We ran GGA-PBEsol on the (001) rock salt zinc oxide surface (d<sub>slab</sub> = 12.8 Å) and found that its mean nearest-neighbour (NN) spacing is 2.125 Å, its film thickness measured between the outermost atomic centers is 10.72 Å and its minimum atomic pair distance r<sub>min</sub> is 2.106 Å.
We ran revPBE on the (0001) trigonal Rh<sub>3</sub>Si<sub>2</sub> surface in P-3m1, No. 164 (d<sub>slab</sub> = 10.1 Å) and found that its density of states within about 0.2 eV of the Fermi energy is 0.536 states/eV per atom.
When 1T-tantalum diselenide (-3% biaxial strain in the (0001) plane) is calculated with r²SCAN, the density of states within about 0.4 eV of the Fermi energy is 0.427 states/eV per atom.
When the (11-20) trigonal AuCuInSb surface in P3m1, No. 156 (d<sub>slab</sub> = 8.6 Å) is calculated with PET-OMat-S (machine-learned potential), the surface energy per unit area is 0.62 J m-2.
We ran GGA-PBEsol on hexagonal MoN<sub>2</sub>Zr in P-6m2, No. 187 and found that its density of states within about 0.2 eV of the Fermi energy is 0.261 states/eV per atom, its G<sub>H</sub> is 178.6 GPa, its VRH-averaged elastic modulus E is 445.6 GPa, its elastic stiffness coefficient c<sub>11</sub> is 512.5 GPa, its elastic stiffness coefficient c<sub>12</sub> is 170.0 GPa and its elastic stiffness coefficient c<sub>13</sub> is 169.7 GPa.
We ran GGA-PBEsol on the (11-20) surface of Tl2TiF6 in P-3m1 (5.9 Å film) and found that its CBM depth below vacuum is 3.57 eV.
When a two-dimensional (2D) nanosheet of 1T'-tantalum ditelluride in C2/m, No. 12 (1-layer-thick film) is calculated with rev-vdW-DF2 (remark: doubtful), the density of states within about 0.2 eV of the Fermi energy is 0.556 states/eV per atom.
We ran rev-vdW-DF2 on Ge on the Al site (Ge<sub>Al</sub>) in trigonal AgAlSb<sub>2</sub>Te<sub>5</sub> in P3m1, No. 156 (substituted fraction x = 1/4) and found that its density of states within about 0.4 eV of the Fermi energy is 0.284 states/eV per atom.